We ran HSE06@PBE on a two-dimensional (2D) nanosheet of AgInI₄ in P2/m (3 ML) and found that its calculated electronic band gap is 1.38 eV.

We ran PBE+D3(BJ) on Be2I3Br in Cm and found that its calculated electronic band gap is 4.08 eV.

When the SnSi₂CGe₂ (11-20) surface in P3m1 (slab thickness = 3.8 Å) is calculated with HSE06 hybrid DFT, the calculated electronic band gap is 1.20 eV.

We ran GGA-PBEsol on MgCd₅S₆ in P31m and found that its calculated electronic band gap is 1.42 eV.

We ran PBE0@PBE on the (100) surface of PbSnSe2 in P4/nmm (4.3 Å film) and found that its calculated electronic band gap is 2.54 eV.

When the Fe₃Ni₂ (010) surface in Fmmm (slab thickness = 3.8 Å) is calculated with GGA-PBEsol, the calculated electronic band gap is 0.00 eV.

When a two-dimensional (2D) nanosheet of Bi₂SeS₂ in Pm (2 ML) is calculated with PBE+D3(BJ), the calculated electronic band gap is 0.63 eV.

We ran HSE06@PBE on Zn₄Sn₂SiGeN₈ in P1 and found that its calculated electronic band gap is 2.56 eV.

We ran HSE06@PBE on the wurtzite MgSe (11-20) surface in P6₃mc (slab thickness = 4.2 Å) and found that its calculated electronic band gap is 4.01 eV. Experimentally, bulk MgSe (zinc blende, F-43m) has a band gap of 4.05 eV (300 K).

We ran HSEsol on Y₃C₂I in P-3m1 (remark: doubtful: the step to a band edge, which was taken from another method's bands, may not hold here) and found that its calculated electronic band gap is 1.01 eV.

When the InGaSTe (100) surface in Pmn2₁ (slab thickness = 4.1 Å) is calculated with DFT-LDA (remark: doubtful), the calculated electronic band gap is 0.48 eV.

We ran HSE06@PBE on a two-dimensional (2D) nanosheet of Re₃S₄Cl in P-1 (layer count 1) and found that its calculated electronic band gap is 2.21 eV.